Simulation summary

Task: estimate the MACE-MPA-0 (machine-learned potential) result for TiZn2Si (P4/mmm).
Answer: atomic volume 14 A^3/atom

Q: What does r2SCAN meta-GGA give for Pd2CuZn5 (I4/mmm)?
A: The resistivity ρ at 300 K is 8 μΩ-cm.

Task: estimate the DFT (PBEsol) result for Mo8NbTa (Cmmm, No. 65) (-1% biaxial strain in the (001) plane).
Answer: atomic volume 16 A^3/atom

Q: What does r2SCAN meta-GGA give for Sc2Se2Te (Immm, No. 71) (+1% biaxial strain in the (100) plane)?
A: The energy difference ΔE with respect to the unstrained lattice is 1.675 meV per atom and the average in-plane stress (tensile positive) is 1.054 GPa.

Q: What does optB88-vdW give for GaZn2LiS4 (I-42m, No. 121) (at 10 GPa)?
A: The atomic volume is 18 A^3/atom.

Task: estimate the r²SCAN+D3(BJ) result for Bi3S3O2 (I4/mmm, No. 139) (+2.4% biaxial strain in the (001) plane).
Answer: calculated band-gap energy 0.5 eV

Task: estimate the r²SCAN+SOC result for Ga2LaSb (P4/mmm, No. 123).
Answer: E_form -0.6 eV atom⁻¹

Q: What does HSE06 hybrid DFT give for Zn3MgSe3Te (P3m1, No. 156) (-0.5% biaxial strain in the (11-20) plane)?
A: The out-of-plane strain normal to (11-20) is 0.427 %.